[r²SCAN] Ba3Cu2Au4 [C2/m]: average Bader volume of Ba = 26.8 Å³, average Bader volume of Cu = 20.6 Å³, average Bader volume of Au = 30.8 Å³
[r²SCAN] Ba6Fe8S15 [I4/m]: m_e* = 5.70 m₀
[r²SCAN] CoPPd5 [#123]: volume magnetization μ_0M = 0.33 T, Fermi-level spin polarization = 13 %
[r²SCAN] Gd3Ru4Si12 [#64]: Gd 5d electron count per atom (filled states) = 2.3, band center ε_5d − E_F of occupied Gd states = -3.71 eV, Gd 4f electron count per atom (filled states) = 7.1, band center ε_4f − E_F of occupied Gd states = -5.43 eV, Ru 4d electron count per atom (filled states) = 7.6, band center ε_4d − E_F of occupied Ru states = -3.20 eV
[r²SCAN] Cu5ZnAl4 [P4/mmm]: CIELAB lightness L* = 89, a* (CIELAB colour) = -1, CIELAB b* (+ yellow, − blue) = 0.00, chroma in the CIE L*a*b* colour space = 1
[r²SCAN] Au2GeLa2Pd4 [#139]: volume-normalized absorption cross section of a small nanosphere in water (400–700 nm) = 21 μm²/μm³, volume-normalized absorption cross section of a small nanosphere in water (700–1350 nm) = 5.4 μm²/μm³
[r2SCAN+U] Fe3O13P3Zn [#11]: average Bader volume of Zn = 10.4 Å³, average Bader volume of Fe = 8.2 Å³, average Bader volume of P = 2.8 Å³, average Bader volume of O = 14.5 Å³
[r²SCAN] GeMgMn [#129]: Mn–Ge nearest-neighbor distance = 2.56 Å, Mg–Ge nearest-neighbor distance = 2.73 Å